r2SCAN predicts that Ni₃In₂Te₂ [R-3m, rhombohedral] has an orbital-resolved DOS at EF for Ni 3d (eV⁻¹ per Ni atom) of 0.68, an orbital-resolved DOS at EF for In 5s (eV⁻¹ per In atom) of 0.13, an orbital-resolved DOS at EF for In 5p (eV⁻¹ per In atom) of 0.19, an orbital-resolved DOS at EF for Te 5s (eV⁻¹ per Te atom) of 0.008 and an orbital-resolved DOS at EF for Te 5p (eV⁻¹ per Te atom) of 0.31.
r2SCAN predicts that Sc₂RhCu [Pmma, orthorhombic] has an orbital-resolved DOS at EF for Sc 3d (eV⁻¹ per Sc atom) of 0.52, an orbital-resolved DOS at EF for Rh 4d (eV⁻¹ per Rh atom) of 0.30 and an orbital-resolved DOS at EF for Cu 3d (eV⁻¹ per Cu atom) of 0.10.
r2SCAN predicts that Y₅S₇ [C2/m, monoclinic] has an orbital-resolved DOS at EF for Y 4d (eV⁻¹ per Y atom) of 0.24 and an orbital-resolved DOS at EF for S 3p (eV⁻¹ per S atom) of 0.020.
r2SCAN gives Sr₂Ag₁₂Ga₅ [R-3m, rhombohedral] an orbital-resolved DOS at EF for Sr 4d (eV⁻¹ per Sr atom) of 0.48, an orbital-resolved DOS at EF for Ag 4d (eV⁻¹ per Ag atom) of 0.041, an orbital-resolved DOS at EF for Ga 4s (eV⁻¹ per Ga atom) of 0.069 and an orbital-resolved DOS at EF for Ga 4p (eV⁻¹ per Ga atom) of 0.29.
r2SCAN gives ZrTi₃N [Pm-3m, cubic] an orbital-resolved DOS at EF for Zr 4d (eV⁻¹ per Zr atom) of 1.13, an orbital-resolved DOS at EF for Ti 3d (eV⁻¹ per Ti atom) of 0.80 and an orbital-resolved DOS at EF for N 2p (eV⁻¹ per N atom) of 0.019.
r2SCAN gives Cs₃AgHg₂F₉ [P-3m1, trigonal] an orbital-resolved DOS at EF for Ag 4d (eV⁻¹ per Ag atom) of 1.01, an orbital-resolved DOS at EF for Hg 5d (eV⁻¹ per Hg atom) of 0.077 and an orbital-resolved DOS at EF for F 2p (eV⁻¹ per F atom) of 0.097.
r2SCAN predicts that MgCu4Zn [F-43m] has an orbital-resolved DOS at EF for Cu 3d (eV⁻¹ per Cu atom) of 0.11 and an orbital-resolved DOS at EF for Zn 3d (eV⁻¹ per Zn atom) of 0.005.
r2SCAN gives YbRuRhGe₂ [I-4m2, tetragonal] an orbital-resolved DOS at EF for Yb 5d (eV⁻¹ per Yb atom) of 0.25, an orbital-resolved DOS at EF for Yb 4f (eV⁻¹ per Yb atom) of 2.56, an orbital-resolved DOS at EF for Ru 4d (eV⁻¹ per Ru atom) of 0.52, an orbital-resolved DOS at EF for Rh 4d (eV⁻¹ per Rh atom) of 0.23, an orbital-resolved DOS at EF for Ge 4s (eV⁻¹ per Ge atom) of 0.027 and an orbital-resolved DOS at EF for Ge 4p (eV⁻¹ per Ge atom) of 0.15.
r2SCAN predicts that CrRu2 [Cm] has an orbital-resolved DOS at EF for Cr 3d (eV⁻¹ per Cr atom) of 0.74 and an orbital-resolved DOS at EF for Ru 4d (eV⁻¹ per Ru atom) of 0.74.
r2SCAN predicts that SrPdO₂ [Cmme, orthorhombic] has an orbital-resolved DOS at EF for Sr 4d (eV⁻¹ per Sr atom) of 0.022, an orbital-resolved DOS at EF for Pd 4d (eV⁻¹ per Pd atom) of 0.76 and an orbital-resolved DOS at EF for O 2p (eV⁻¹ per O atom) of 0.33.
r2SCAN predicts that MoRh₂Pt₄ [C2/m, monoclinic] has an orbital-resolved DOS at EF for Mo 4d (eV⁻¹ per Mo atom) of 0.67, an orbital-resolved DOS at EF for Rh 4d (eV⁻¹ per Rh atom) of 0.92 and an orbital-resolved DOS at EF for Pt 5d (eV⁻¹ per Pt atom) of 0.72.
r2SCAN predicts that SrMgInAl₂ [Imm2, orthorhombic] has an orbital-resolved DOS at EF for Sr 4d (eV⁻¹ per Sr atom) of 0.33, an orbital-resolved DOS at EF for In 5s (eV⁻¹ per In atom) of 0.020, an orbital-resolved DOS at EF for In 5p (eV⁻¹ per In atom) of 0.31 and an orbital-resolved DOS at EF for Al 3p (eV⁻¹ per Al atom) of 0.21.